1. Y4TiN4 (yttrium titanium nitride) in I4/m: r2SCAN bulk modulus 138 GPa
2. CuPdF4 (copper palladium fluoride) in P21/c: r2SCAN bulk modulus 43 GPa